Simulation summary

Compound	Space group	Case	Functional	Remark	Calculated E_gap [eV]
SeO2	P2_12_12_1	+2.4% shear strain between [100] and [001]	HSE06+D3	-	4.75
HgGaBr4	P-1	+3% biaxial strain in the (001) plane	GW (G0W0 from PBE)	-	4.23
NbW7	P4/mmm	at 8 GPa	HSE06	-	0.00
K2ScTlCl6	R3	-	TASK	-	4.64
Hg6Se5Te	P-3m1	-	TASK	-	0.00
Cs2NaMnH6	P-3m1	spins parallel	CAM-B3LYP	doubtful	5.85
In2PbC	P6_3/mmc	-	HSE06	-	0.00
Na2PtF6	P-3m1	-	PBEsol	-	2.26
Cd3Hg2ZnTe6	P3m1	+2.4% biaxial strain in the (0001) plane	HSE06	-	0.72
MgMoN2	P6_3mc	-	LDA	doubtful: the gap is so narrow that the bands may be crossed or inverted	0.14
BaMgAgGa	R3m	+2.4% uniaxial strain along [0001]	PBEsol	-	0.00
C3H12InN	R3m	at 3 GPa	HSE06+D3	-	6.01
Zr2Pt6B	Fm-3m	-	WC	-	0.00
C12H11Cl3CoN6	P-1	at 1 GPa	LDA	-	0.56
Sr3Sb2O8	R-3m	+2% biaxial strain in the (0001) plane, other dimensions held	PBEsol+D3(BJ)	-	2.56
Ti3Rh6MnFe2	C2/m	-	PBEsol	not the ground state	0.00